First-principles data

[optB88-vdW//rev-vdW-DF2] reaction MoF5(g) + 5/2 chd(g) → Mo(s) + 5/2 C6H6(g) + 5 HF(g), chd: 1,3-cyclohexadiene (remark: this method missed its lab check, putting depositions too far uphill): ΔE_elec of reaction = 0.47 eV, ΔG at 200 °C with each gas at 1 bar = -2.00 eV, ΔG at 300 °C with each gas at 1 bar = -2.48 eV, ΔG at 400 °C with each gas at 1 bar = -2.97 eV
[optB88-vdW//rev-vdW-DF2] the reaction Rh(Me-amd)(CO)2(g) + 5/2 O3(g) → Rh(s) + CH3NC(CH3)NCH2(g) + 2 CO2(g) + 5/2 O2(g) + 1/2 H2O(g), Me-amd: N,N'-dimethylacetamidinate (remark: this method missed its lab check, putting depositions too far uphill): ΔE_elec of reaction = -8.45 eV, ΔG at 200 °C with each gas at 1 bar = -10.01 eV, ΔG at 300 °C with each gas at 1 bar = -10.33 eV, ΔG at 400 °C with each gas at 1 bar = -10.64 eV